DFT results

Within r²SCAN with HSE06's shift, amorphous Ta51Ti49 oxide (remark: a learned potential made the glass) is found to have a calculated Tauc gap of 4.19 eV and a refractive index at 633 nm of 2.244.

Within r²SCAN with HSE06's shift, amorphous Al48Hf37Ti15 oxide (remark: a learned potential made the glass) is found to have a calculated Tauc gap of 4.37 eV and a refractive index at 633 nm of 1.970.

amorphous Ge48Se39Te13 was studied in r²SCAN with HSE06's shift (remark: a learned potential made the glass; this method failed a lab check: Tauc gap, between like materials), where its calculated Tauc gap equals 0.652 eV.

Within r²SCAN with HSE06's shift, a-Si0.36Al0.35Hf0.29O1.825 (remark: a learned potential made the glass) is found to have a calculated Tauc gap of 5.91 eV and a refractive index at 633 nm of 1.737.